r²SCAN+rVV10 run on WTiMo2Te8 in Pmm2, neutral Ti-on-Mo antisite (site 1 of 2), 24-atom cell finished: electronic density of states near the Fermi level (within about 0.4 eV) = 0.575 states/eV per atom
vdW-DF-C09 run on HfTi3Si8 in Amm2, neutral Si vacancy (next to 2 Hf, 4 Si and 2 Ti), 36-atom cell finished: electronic density of states near the Fermi level (within about 0.4 eV) = 0.298 states/eV per atom
DFT (PBE) run on orthorhombic niobium titanium silicide NbTi3Si4 in #47, V_Si× (site 2 of 2), simulation box of 32 atoms finished: electronic density of states near the Fermi level (within about 0.4 eV) = 0.686 states/eV per atom
DFT (PBEsol) run on hexagonal MgBC in #187, C_B×, simulation box of 36 atoms finished: electronic density of states near the Fermi level (within about 0.4 eV) = 0.173 states/eV per atom
DFT-LDA run on hexagonal magnesium aluminum boride MgAl3B8 in #191 (remark: doubtful) finished: electronic density of states near the Fermi level (within about 0.4 eV) = 0.104 states/eV per atom
r2SCAN meta-GGA run on rhombohedral tin arsenide Sn4As3 in #166, Si_As (site 1 of 2), substitution level 1/12 (remark: doubtful) finished: electronic density of states near the Fermi level (within about 0.4 eV) = 0.328 states/eV per atom
RPBE run on tetragonal cobalt nickel ruthenium silicide CoNi2RuSi8 in #123 finished: electronic density of states near the Fermi level (within about 0.4 eV) = 0.283 states/eV per atom
r2SCAN meta-GGA run on triclinic tantalum niobium carbide TaNbC2 in #1, Ti_Nb (site 2 of 3), substitution level 1/6 finished: electronic density of states near the Fermi level (within about 0.4 eV) = 0.324 states/eV per atom
rev-vdW-DF2 run on trigonal MoSTe in #156 finished: electronic density of states near the Fermi level (within about 0.4 eV) = 0.117 states/eV per atom
MS2 run on trigonal Ti2HfCN2 in #156 finished: electronic density of states near the Fermi level (within about 0.4 eV) = 0.339 states/eV per atom
BLYP run on orthorhombic FeCoPtNi intermetallic in #47, Al_Ni, 25% Al doping finished: electronic density of states near the Fermi level (within about 0.4 eV) = 0.821 states/eV per atom, spin polarization around the Fermi energy = -49.82 %, total spin moment per cell = 20.56 Bohr magnetons, maximum local spin moment = 2.784 Bohr magnetons
DFT (PBE) run on orthorhombic manganese vanadium oxide MnVO4 in #65, Ti_V, 12.5% Ti doping finished: electronic density of states near the Fermi level (within about 0.4 eV) = 0.354 states/eV per atom, spin polarization around the Fermi energy = 7.25 %, total spin moment per cell = 28.48 Bohr magnetons, maximum local spin moment = 2.687 Bohr magnetons
LDA (VWN) run on L10 NiPd in P4/mmm finished: electronic density of states near the Fermi level (within about 0.4 eV) = 1.552 states/eV per atom, spin polarization around the Fermi energy = -51.80 %, maximum local spin moment = 0.756 Bohr magnetons
DFT (PBE) run on hexagonal sodium zinc tantalum oxide Na2ZnTaO4 in #187, V_Ta×, simulation box of 32 atoms finished: electronic density of states near the Fermi level (within about 0.4 eV) = 0.176 states/eV per atom
PBE+D3(BJ) run on trigonal WNbS2Se2 in #156, Cr_Nb, substitution level 1/4 finished: electronic density of states near the Fermi level (within about 0.4 eV) = 0.303 states/eV per atom, spin polarization around the Fermi energy = -29.34 %, total spin moment per cell = 1.895 Bohr magnetons, maximum local spin moment = 1.409 Bohr magnetons
DFT (PBE) run on trigonal Pd3Ni3GeSi2 in #143 finished: electronic density of states near the Fermi level (within about 0.4 eV) = 0.273 states/eV per atom
GFN1-xTB (tight binding) run on trigonal NbWS3Se in #156, W_Se×, simulation box of 24 atoms (remark: doubtful: the average over energy may be far from the value at the Fermi level itself, and can even change the other way) finished: electronic density of states near the Fermi level (within about 0.4 eV) = 0.554 states/eV per atom
DFT (PBEsol) run on Ta2VC3 in Immm finished: electronic density of states near the Fermi level (within about 0.4 eV) = 0.458 states/eV per atom
vdW-DF-C09 run on hexagonal zirconium molybdenum nitride ZrMoN2 in #174, Pb_Zr (3-fold site), 16.7% Pb doping finished: electronic density of states near the Fermi level (within about 0.4 eV) = 0.373 states/eV per atom
DFT (PBE) run on vanadium niobium sulfide VNbS4, 2D form finished: electronic density of states near the Fermi level (within about 0.4 eV) = 0.548 states/eV per atom, spin polarization around the Fermi energy = 31.71 %, maximum local spin moment = 1.037 Bohr magnetons
DFT (PBE) run on rhombohedral InGaAsSb in #160 finished: electronic density of states near the Fermi level (within about 0.4 eV) = 0.080 states/eV per atom
r2SCAN meta-GGA run on monoclinic Ti6CN5 in #10 finished: electronic density of states near the Fermi level (within about 0.4 eV) = 0.383 states/eV per atom
r2SCAN meta-GGA run on tetragonal magnesium mercury zinc oxide Mg2HgZnO4 in #123, V_O× (next to 2 Hg and 4 Mg), simulation box of 32 atoms finished: electronic density of states near the Fermi level (within about 0.4 eV) = 0.002 states/eV per atom
MS2 run on monoclinic tantalum chromium tungsten nitride Ta2CrWN4 in #6 finished: electronic density of states near the Fermi level (within about 0.4 eV) = 0.288 states/eV per atom, spin polarization around the Fermi energy = 62.93 %, maximum local spin moment = 1.831 Bohr magnetons
SCAN run on cubic Li2CdPd intermetallic in #225, In_Cd, 25% In doping (remark: doubtful) finished: electronic density of states near the Fermi level (within about 0.4 eV) = 0.264 states/eV per atom
RPBE run on monoclinic tantalum niobium nitride Ta4Nb2N3 in #8 finished: electronic density of states near the Fermi level (within about 0.4 eV) = 0.379 states/eV per atom
AM05 run on Nb2CAs MAX phase, H_i×, simulation box of 32 atoms finished: electronic density of states near the Fermi level (within about 0.4 eV) = 0.355 states/eV per atom
DFT (PBEsol) run on InAlSTe2, 2D form finished: electronic density of states near the Fermi level (within about 0.4 eV) = 0.308 states/eV per atom
RPBE run on rhombohedral LiCd intermetallic in #166, In_Cd, 25% In doping finished: electronic density of states near the Fermi level (within about 0.4 eV) = 0.371 states/eV per atom
r2SCAN meta-GGA run on WMo in C2/m, neutral Mo vacancy (next to 4 Mo and 4 W), 24-atom cell finished: electronic density of states near the Fermi level (within about 0.4 eV) = 0.539 states/eV per atom
DFT (PBE) run on trigonal Zr4Al2CS in #164, P_C, substitution level 1/4 finished: electronic density of states near the Fermi level (within about 0.4 eV) = 0.458 states/eV per atom
vdW-DF-C09 run on Si2CGe in R3m, neutral C-on-Ge antisite, under +0.5% of biaxial strain in the (0001) plane (on the ordered crystal's own axes), 28-atom cell finished: electronic density of states near the Fermi level (within about 0.4 eV) = 0.171 states/eV per atom